LiGdTi2O6 in Cmc21, #36 by r²SCAN -> ΔEf -3.28 eV per atom
B4As3P in I-42m, #121 by r²SCAN -> ΔEf -0.19 eV per atom
Ge2AsTe2 in R3m by rev-vdW-DF2 -> ΔEf -0.05 eV per atom
BeB38As38Te in P3, #143 by HSE06 -> ΔEf -0.09 eV per atom
MnIr2Se4 in P2/m, #10 by r²SCAN -> ΔEf -0.35 eV per atom
Mg7Ge2Bi2 in P-4m2, #115 by HSE06 -> ΔEf -0.30 eV per atom
CaZnO2 in R-3m, #166 by r²SCAN -> ΔEf -2.33 eV per atom
Bi2Te3-type indium(III) telluride by optB86b-vdW -> ΔEf -0.25 eV per atom; vs observed: In2Te3 (F-43m): formation enthalpy = -192 kJ/mol
Na3SnBi2 in Imma by r2SCAN+rVV10 -> ΔEf -0.34 eV per atom
CsKSb in P63/mmc, #194 by r2SCAN+rVV10 -> ΔEf -0.58 eV per atom
Ca4MgRu in F-43m, #216 by r²SCAN -> ΔEf 0.04 eV per atom
SbNOF6 in I213, #199 by r2SCAN+rVV10 -> ΔEf -1.93 eV per atom
KBaBiUO7 in Imma, #74 by HSE06 -> ΔEf -2.33 eV per atom
Mg2GeS3 in P-3m1, #164 by HSE06+D3 -> ΔEf -1.17 eV per atom
Mg2PtH in I4/mcm, #140 by r²SCAN -> ΔEf -0.54 eV per atom
Na3AgAu2Se3 in P21/m, #11 by r2SCANh -> ΔEf -0.73 eV per atom
TiIrPt6BeSi in I4mm, #107 by r²SCAN -> ΔEf -0.75 eV per atom
NbMo2Al in P42/mmc by r²SCAN -> ΔEf -0.26 eV per atom
Os2Ir3 in R-3m, #166 by revTPSS -> ΔEf 0.04 eV per atom
Ti2BeB3 in P6/mmm by r²SCAN -> ΔEf -0.86 eV per atom
ZnSeO3 (zinc selenite) in Pnma, #62 by r2SCAN+D4 -> ΔEf -1.20 eV per atom; vs observed: ZnSeO3 (phase not stated): formation enthalpy = -155.9 kcal/mol (298 K)
TlSbP2S6 in P21, #4 by r²SCAN -> ΔEf -0.39 eV per atom
Cs2AgNbTe4 in C2, #5 by r2SCAN+rVV10 -> ΔEf -0.81 eV per atom
AgAl2AsTe2 in I-4m2, #119 by r2SCAN+rVV10 -> ΔEf -0.43 eV per atom
Ru4AlSi3 in R-3m by r²SCAN -> ΔEf -0.73 eV per atom
Cs4ZnSb2 in R-3m, #166 by r2SCAN+rVV10 -> ΔEf -0.59 eV per atom
tetragonal dysprosium niobate by r²SCAN -> ΔEf -3.48 eV per atom
Nb8C7 in Fm-3m, #225 by r²SCAN -> ΔEf -0.64 eV per atom
ZnGe5As2 in P-4m2 by HSE06 -> ΔEf -0.09 eV per atom
Fe2Pd in Immm, #71 by r²SCAN -> ΔEf -0.05 eV per atom
LiAu in P4/mmm by PBEsol -> ΔEf -0.50 eV per atom
Y5V2O12 in P-1, #2 by r2SCAN+U -> ΔEf -3.51 eV per atom